First-principles data

With r2SCAN+D3(BJ), we obtain for a neutral Ga vacancy (VGa) (site 6 of 7) in AlGa<sub>7</sub>Te<sub>4</sub>Se<sub>4</sub> [#156] (calculated in a cell of 48 atoms) an average outward relaxation of the first-neighbor shell around the defect of -0.649 Å and a greatest distance moved by any host atom of 2.238 Å.

With DFT (r2SCAN), we obtain for a slab cut parallel to the (10-10) plane of Hf<sub>2</sub>Si (~12 Å thick, outermost Hf replaced by Ti) an electronic density of states near the Fermi level (within about 0.2 eV) of 0.594 states/eV per atom, a spin polarization P close to the Fermi level of -3.65 % and a largest on-site spin moment of 1.165 Bohr magnetons.

With DFT-PBEsol, we obtain for V<sub>2</sub>Ta [#194] an electronic density of states near the Fermi level (within about 0.4 eV) of 0.985 states/eV per atom.

Calculations on the (11-20) surface of ZnMgS<sub>2</sub> [#156] (film thickness 5.8 Å) with PBEsol+D3 yield a valence band maximum below the vacuum level of 6.2 eV.

With r2SCAN+rVV10, we obtain for the (11-20) surface of Co<sub>4</sub>Rh<sub>3</sub> [#166] (film thickness 6.5 Å) a specific surface energy of 2.7 J/m².

Calculations on Ga<sub>3</sub>Pd<sub>2</sub>NiMg<sub>3</sub> [#189] with DFT (r2SCAN) yield a formation enthalpy of -0.5 eV per atom.

With hybrid DFT (HSE06), we obtain for substitutional Fe on the Co site (FeCo) in CoNbSi [#216] (1 out of 16) (remark: doubtful: the run may have ended in a false, metastable or unconverged electronic or spin state) a theoretical largest energy gap near the Fermi level of 1.313 eV, a total spin moment m<sub>s</sub> of the cell of 0.263 Bohr magnetons and a largest on-site spin moment of 0.022 Bohr magnetons.

With DFT-PBEsol, we obtain for Fe substituting for Cu in CoAuCuSn3 [P-3m1] (1 in 6) an electronic density of states near the Fermi level (within about 0.4 eV) of 0.548 states/eV per atom and a largest on-site spin moment of 1.785 Bohr magnetons.

With DFT (r2SCAN), we obtain for the (110) surface of Zn<sub>3</sub>AuPt<sub>2</sub> [#123] (film thickness 8.0 Å) a specific surface energy of 1.5 J/m².

Calculations on a neutral Cu vacancy in SrCuF4 [I4/mcm] (24-atom cell) with HLE17 yield a total spin moment m<sub>s</sub> of the cell of 3 Bohr magnetons and a largest on-site spin moment of 0.988 Bohr magnetons.

With OFR2, we obtain for Sb substituting for As (site 2 of 2) in Y8GeAs4S3 [R-3m] (1 in 8) an electronic density of states near the Fermi level (within about 0.4 eV) of 0.242 states/eV per atom.

With DFT-PBEsol, we obtain for the (110) surface of Ga<sub>3</sub>PAs<sub>2</sub> [#20] (film thickness 15.9 Å) a valence band maximum below the vacuum level of 5.0 eV.

Calculations on the (110) surface of Sr4CaO5 [I4/m] (11.3 Å film) with vdW-DF yield a valence band maximum below the vacuum level of 3.0 eV.

With DFT (r2SCAN), we obtain for the (010) surface of Ge<sub>9</sub>C [#8] (film thickness 7.7 Å) a specific surface energy of 1.0 J/m².

Calculations on substitutional Lu on the Sc site (LuSc) (site 1 of 3) in Au<sub>4</sub>RuSc<sub>5</sub> [#123] (20% Lu doping) with DFT-PBEsol yield an electronic density of states near the Fermi level (within about 0.4 eV) of 0.662 states/eV per atom.

With DFT (r2SCAN), we obtain for a neutral In vacancy (VIn) (site 3 of 8) in In<sub>8</sub>P<sub>3</sub>As<sub>2</sub>Sb<sub>3</sub> [#8] (calculated in a cell of 48 atoms) (remark: doubtful: the moment doesn't fit the electron count, so bands are partly filled on this k-mesh) a theoretical energy gap between occupied and unoccupied states of 0.000 eV.

Calculations on the (010) surface of Al<sub>4</sub>GaPAs<sub>4</sub> [#8] (film thickness 6.0 Å) with DFT (LDA) (remark: doubtful: it includes the strain energy of another functional's geometry) yield a specific surface energy of 1.0 J/m².

With DFT-PBEsol, we obtain for VTi<sub>3</sub>N<sub>4</sub> [#221] a bulk modulus K of 308 GPa.

With PBEsol+DMFT, we obtain for substitutional S on the N site (SN) (site 1 of 5) in Cr<sub>3</sub>Hf<sub>4</sub>C<sub>2</sub>N<sub>5</sub> [#160] (6.67% S doping) (remark: doubtful: the cells may differ in a second way, such as a distortion that only some of them made, so their differences needn't come from the stated change) a largest lasting magnetic moment of any d shell in the paramagnetic regime of 2.650 Bohr magnetons and an instantaneous d-shell moment (maximum over sites) of 3.034 Bohr magnetons.

With hybrid DFT (HSE06), we obtain for AuPt<sub>2</sub>Hf [#123] an electronic density of states near the Fermi level (within about 0.2 eV) of 0.216 states/eV per atom and an average electron speed at the Fermi level of 8.869 10⁵ m/s.

Calculations on substitutional Rh on the vanadium site (Rh<sub>V</sub>) in B-V<sub>2</sub>O<sub>5</sub> [#15] (12.5% Rh doping) with DFT (r2SCAN) yield a total spin moment m<sub>s</sub> of the cell of 2 Bohr magnetons and a largest on-site spin moment of 0.771 Bohr magnetons.

Calculations on the (10-10) surface of Bi<sub>2</sub>GaZr<sub>3</sub>Hf<sub>3</sub> [#189] (film thickness 6.6 Å) with hybrid DFT (HSE06) yield a vacuum work function of 3.8 eV.

Calculations on Pb substituting for Ir in L10 VIr [P4/mmm] (1 in 16) with SG4 yield an electronic density of states near the Fermi level (within about 0.4 eV) of 0.949 states/eV per atom.

Calculations on Li3TaNb2Co3Al3 [Imm2] with GW (G₀W₀@PBEsol) yield a theoretical bandgap of 0.8 eV.